When interstitial hydrogen near the interface of amorphous SiO2 on (010) β-Ga2O3 (0.6 Å into the amorphous SiO2 from interface 2, bonded to 1 O at charge +1, bonded to 1 Ga at charge -1) is calculated with DFT-HSE06 (remark: one site in one model), the net spin moment (charge state +1) is 0.00 μB, the length of the H atom's shortest bond, to O (charge state +1) is 1.004 Å and the intrinsic atomic orbital (IAO) charge of the H atom (charge state +1) is 0.39 e.
When a Ge dangling bond (backed by three Ge) with added H near the interface of GeO2 on Ge(001) (0.8 Å into the Ge from interface 1) is calculated with DFT-HSE06 (remark: one site in one model), the net spin moment (charge state 0) is 0.00 μB.
When the carbon interstitial (C_i) in the vicinity of the SiO2–4H-SiC(11-20) interface (2.5 Å into the amorphous SiO2 from interface 2, bonded to 2 O + 1 Si at charge +2, bonded to 2 O + 1 Si at charge -2) is calculated with DFT-HSE06 (remark: one site in one model; its rebonding leaves an atom further out short of a bond; the defect moves or rebonds away from this site), the net spin moment (charge state +2) is 0.00 μB, the length of the C atom's shortest bond, to O (charge state +2) is 1.188 Å and the intrinsic atomic orbital (IAO) charge of the C atom (charge state +2) is 0.33 e.
When an As dangling bond (backed by two Ga and one In) with added OH near the interface of Al2O3 on In0.5Ga0.5As(110) (0.6 Å into the In0.5Ga0.5As from interface 1, the upper (110) face of In0.5Ga0.5As against Al2O3) is calculated with DFT-HSE06 (remark: one site in one model; the passivant doesn't stay bonded at the defect; the defect moves or rebonds away from this site; its depth differs with its charge), the net spin moment (charge state -1) is 1 μB and the largest Hirshfeld spin of one atom, on As (charge state -1) is 0.66 μB.
We ran DFT-HSE06 on interstitial C near the a-SiO2/a-InGaZnO4 interface (1.4 Å into the amorphous InGaZnO4 from interface 2, bonded to 1 Ga + 2 O at charge +2, bonded to 2 O + 1 Zn at charge 0) (remark: one site in one model; the defect moves or rebonds away from this site) and found that its net spin moment (charge state 0) is 0.00 μB, its length of the C atom's shortest bond, to O (charge state 0) is 1.271 Å and its intrinsic atomic orbital (IAO) charge of the C atom (charge state 0) is 0.11 e.
When interstitial O near the interface of orthorhombic Hf0.5Zr0.5O2(100) on amorphous SiO2 (0.4 Å into the orthorhombic Hf0.5Zr0.5O2 from interface 1, bonded to 1 Hf + 2 O at charge +2, bonded to 1 Hf + 1 Si + 1 Zr at charge -2) is calculated with DFT-HSE06 (remark: one site in one model; its depth differs with its charge), the net spin moment (charge state +1) is 1 μB, the length of the O atom's shortest bond, to O (charge state +1) is 1.334 Å, the intrinsic atomic orbital (IAO) charge of the O atom (charge state +1) is -0.34 e and the largest Hirshfeld spin of one atom, on O (charge state +1) is 0.71 μB.
We ran DFT-HSE06 on V_P near the interface of pseudomorphic In0.5Ga0.5As on InP(001) (5.2 Å into the InP from interface 1, at a site bonded to 4 In) (remark: one site in one model) and found that its net spin moment (charge state 0) is 1 μB, its shortest distance across the vacancy, In-In (charge state 0) is 3.19 Å and its largest Hirshfeld spin of one atom, on In (charge state 0) is 0.31 μB.
We ran DFT-HSE06 on V_O + F near the interface of a-HfO2 on a-SiO2 (5.5 Å into the amorphous SiO2 from interface 1) (remark: one site in one model) and found that its net spin moment (charge state -1) is 0.00 μB, its length of the F atom's shortest bond, to Si (charge state -1) is 1.684 Å and its intrinsic atomic orbital (IAO) charge of the F atom (charge state -1) is -0.59 e.